DFT results

MGGAC run on ZnMoO4 (space group P21/c), Nb substituting for Mo, 1 in 4 finished: net spin moment of the cell = 1 μB, largest spin moment on one atom = 0.236 μB
LDA run on Sc5InN6 (space group Pmmm), neutral N interstitial, periodic cell with 48 atoms finished: net spin moment of the cell = 1 μB, largest spin moment on one atom = 0.307 μB
PBEsol run on PrBi2O4Br (space group P4/mmm), neutral O interstitial, 32-atom cell (remark: doubtful) finished: net spin moment of the cell = 6.349 μB
LDA run on Ga8Te3Se4S (space group P1), Bi incorporated on the Se sublattice (site 3 of 4), on 1 of 8 sublattice sites (remark: doubtful) finished: net spin moment of the cell = 0.256 μB, largest spin moment on one atom = 0.047 μB
PBEsol+SOC run on monoclinic InVO4 (space group C2/m), Ge incorporated on the vanadium sublattice (site 1 of 2), on 1 of 4 sublattice sites finished: net spin moment of the cell = 0.999 μB, largest spin moment on one atom = 0.327 μB, largest orbital moment on one atom, in size = 0.004 μB
rVV10 run on ZrSSe (space group P3m1), neutral vacancy on the S sublattice (site 4 of 4), periodic cell with 36 atoms (remark: doubtful: the moment doesn't fit the electron count, so bands are partly filled on this k-mesh) finished: net spin moment of the cell = 1.744 μB, largest spin moment on one atom = 0.287 μB
r2SCAN run on HgZn3S3Te (space group R3m), neutral vacancy on the Zn sublattice (site 2 of 3), periodic cell with 32 atoms (remark: doubtful) finished: net spin moment of the cell = 0.223 μB, largest spin moment on one atom = 0.032 μB
r²SCAN+D3(BJ) run on Rh2O3(II)-type Al2O3, H incorporated on the O sublattice (site 1 of 2), on 1 of 24 sublattice sites finished: net spin moment of the cell = 1 μB, largest spin moment on one atom = 0.095 μB
r²SCAN+D3(BJ)-ATM run on LuF3 (space group Pm-3m), Ba incorporated on the Lu sublattice, on 1 of 8 sublattice sites (remark: doubtful) finished: net spin moment of the cell = 0.986 μB
PBEsol run on CoNi3CuAl5 (space group P4mm), Zn substituting for Ni (site 1 of 3), 1 in 12 (remark: doubtful) finished: net spin moment of the cell = 1.587 μB
TM run on HfZrTiS6, Cl substituting for S (next to 2 Hf and 1 Zr) in a sheet, 8.33% Cl (remark: doubtful) finished: net spin moment of the cell = 0.333 μB, largest spin moment on one atom = 0.127 μB
TASK run on NbOBrI2 (space group C2/m), neutral vacancy on the Br sublattice, periodic cell with 30 atoms finished: net spin moment of the cell = 0.993 μB
PBEsol run on Ba4MnTaO8 (space group Cmmm), neutral vacancy on the Ba sublattice (site 1 of 2), periodic cell with 28 atoms (remark: doubtful: the cell isn't fully relaxed) finished: net spin moment of the cell = 6.001 μB, largest spin moment on one atom = 2.618 μB
r²SCAN+D3(BJ) run on CaGa4O7 (space group C2/c), C incorporated on the Ga sublattice (site 2 of 2), on 1 of 8 sublattice sites finished: net spin moment of the cell = 1 μB, largest spin moment on one atom = 0.141 μB
LDA+U run on elpasolite-type K2LiFeF6, neutral vacancy on the Fe sublattice, periodic cell with 40 atoms finished: net spin moment of the cell = 12 μB, largest spin moment on one atom = 3.588 μB
TM run on zircon LuVO4, W incorporated on the Lu sublattice, on 1 of 6 sublattice sites finished: net spin moment of the cell = 3.001 μB, largest spin moment on one atom = 1.217 μB
r2SCAN run on MgHgSe2 (space group P1), Au incorporated on the Hg sublattice (site 2 of 2), doped with 25% gold finished: net spin moment of the cell = 1 μB, largest spin moment on one atom = 0.295 μB
PBEsol+U run on NaAgV2O4F4 (space group P2/c), Zn incorporated on the Ag sublattice, on 1 of 4 sublattice sites finished: net spin moment of the cell = 1 μB, largest spin moment on one atom = 0.545 μB
HSEsol run on CuInCr4Se8 (space group I-4m2), Bi incorporated on the Se sublattice (next to 3 Cr and 1 Cu), on 1 of 16 sublattice sites finished: net spin moment of the cell = 22.91 μB, largest spin moment on one atom = 3.122 μB
PBEsol+D3 run on Cs3Au2I (space group P4/mmm), S incorporated on the I sublattice, on 1 of 4 sublattice sites (remark: doubtful: the moment doesn't fit the electron count, so bands are partly filled on this k-mesh) finished: net spin moment of the cell = 0.808 μB, largest spin moment on one atom = 0.703 μB
r2SCAN run on Li2FeBr4 (space group Cmmm), Cu incorporated on the Fe sublattice, on 1 of 4 sublattice sites finished: net spin moment of the cell = 13 μB, largest spin moment on one atom = 3.725 μB
WC run on BaAuSb (space group P6_3/mmc), Y incorporated on the Ba sublattice, on 1 of 8 sublattice sites (remark: doubtful) finished: net spin moment of the cell = 0.311 μB, largest spin moment on one atom = 0.088 μB
LDA run on BaSr2AlO4F (space group I4/mcm), Ge incorporated on the Al sublattice, on 1 of 4 sublattice sites (remark: doubtful: the moment doesn't fit the electron count, so bands are partly filled on this k-mesh) finished: net spin moment of the cell = 0.891 μB, largest spin moment on one atom = 0.173 μB
PBEsol run on InGa5Al2N8 (space group P3m1), neutral interstitial Cu atom, periodic cell with 48 atoms (remark: doubtful) finished: net spin moment of the cell = 0.124 μB, largest spin moment on one atom = 0.010 μB
r²SCAN+rVV10 run on NbVO5 (space group Pnma), Mg substituting for V, 1 in 4 finished: net spin moment of the cell = 3 μB, largest spin moment on one atom = 0.954 μB
r2SCAN run on Na5Co2S4Br (space group Imm2), Sb incorporated on the S sublattice, on 1 of 12 sublattice sites finished: net spin moment of the cell = 1 μB, largest spin moment on one atom = 2.326 μB
r2SCAN run on Sr2SnO4 (space group P4_2/ncm), Cr incorporated on the Sn sublattice, on 1 of 4 sublattice sites finished: net spin moment of the cell = 2 μB, largest spin moment on one atom = 1.768 μB
LDA run on Al7As2Sb5 (space group P1), neutral Sb antisite on the Al site (site 7 of 7), periodic cell with 42 atoms (remark: doubtful) finished: net spin moment of the cell = 0.218 μB, largest spin moment on one atom = 0.080 μB
r²SCAN+D3(BJ)-ATM run on HfAuAl (space group F-43m), neutral Hf interstitial, periodic cell with 48 atoms (remark: doubtful: the moment doesn't fit the electron count, so bands are partly filled on this k-mesh) finished: net spin moment of the cell = 2.778 μB, largest spin moment on one atom = 0.981 μB
PBEsol run on BaSn2F5I (space group Pmma), neutral vacancy on the F sublattice (site 2 of 3), periodic cell with 36 atoms finished: net spin moment of the cell = 1 μB, largest spin moment on one atom = 0.053 μB
vdW-DF2 run on Mg3CdZn3O7 (space group Cm), neutral Zn vacancy (site 2 of 3), 28-atom cell finished: net spin moment of the cell = 2 μB, largest spin moment on one atom = 0.474 μB
TASK run on RbMgIrCl6 (space group P312), neutral Rb interstitial, 27-atom cell finished: net spin moment of the cell = 1 μB, largest spin moment on one atom = 0.255 μB